DFT results

WMoTe4 (#187) | DFT-r2SCAN | calculated bandgap 0.84 eV
Heusler MnNi2Ge (#225), -1.5% strain applied along the [001] axis | optB88-vdW | density of states N(E) averaged over approximately E_F ± 0.2 eV 0.688 states/eV per atom | average v_F 3.892 10⁵ m/s | spin polarisation in the vicinity of the Fermi level -26.14 % | max. atomic spin moment m_s 3.257 Bohr magnetons
Sr3AsSb (#221), 1 GPa | DFT-PBEsol | calculated E_g^dir 0.203 eV
CdZn4O5 (#119) | AM05 (remark: doubtful) | directionally averaged hole effective mass (harmonic mean) 0.322 m_0
ZrHfN2 (#123) | DFT-PBEsol | density of states N(E) averaged over approximately E_F ± 0.2 eV 0.299 states/eV per atom | average v_F 10.45 10⁵ m/s | shear modulus (VRH average) 169.0 GPa | polycrystalline Young's modulus (Hill) 422.2 GPa | C11 502.3 GPa | C12 238.5 GPa
In2GeSiO7 (Cm), +4.5% shear strain between [001] and [010] | MACE-MPA-0 (machine-learned potential) | strain energy per atom 5.666 meV/atom | shear stress component 3.111 GPa
WMoS2Te2 (P-6m2), +1% uniaxial strain along [0001] | DFT-r2SCAN | calculated bandgap 0.00 eV
CoNiZnSn (P4mm), +2.4% biaxial strain in the (001) plane, other dimensions held | SCAN | density of states N(E) averaged over approximately E_F ± 0.2 eV 0.477 states/eV per atom | spin polarisation in the vicinity of the Fermi level -18.58 % | max. atomic spin moment m_s 1.459 Bohr magnetons
Cd2SeTe (#166) | DFT-PBEsol | density of states N(E) averaged over approximately E_F ± 0.2 eV 0.324 states/eV per atom | average v_F 4.699 10⁵ m/s
Mg2SSe (#156) | DFT-PBEsol | density ρ 2.728 g/cc | average nearest-neighbour interatomic distance 2.488 angstrom | lattice parameter a 4.101 angstrom | lattice constant c 20.01 angstrom | mean distance between the magnesium site and the 4 closest atoms 2.509 angstrom
NbAl2 (#225) | RPBE | density of states N(E) averaged over approximately E_F ± 0.2 eV 1.093 states/eV per atom
SnMgS2 (#187) | DFT (LDA) (remark: doubtful: it includes the strain energy of another functional's geometry) | formation enthalpy -0.70 eV/atom
Cd4Sn2S4TeSe (#38), in the unit cell of Pb4Sn2S4TeSe | DFT-PBE | density of states N(E) averaged over approximately E_F ± 0.4 eV 0.176 states/eV per atom
Ga4Se3S (#8) | r2SCAN+rVV10 (remark: doubtful: it includes the strain energy of another functional's geometry) | formation enthalpy -0.70 eV/atom
WMoS2Se2 (#187), 2 GPa | SevenNet-l3i5+D3(BJ) (machine-learned potential) (remark: without LO-TO splitting) | highest phonon wavenumber at q = 0 (without LO–TO splitting) 453 cm⁻¹
NaHgBr2 (R-3m) | DFT-r2SCAN | density ρ 5.576 g/cc | average nearest-neighbour interatomic distance 3.012 angstrom | lattice parameter a 4.301 angstrom | lattice constant c 21.38 angstrom | mean distance between the mercury site and the 6 closest atoms 3.153 angstrom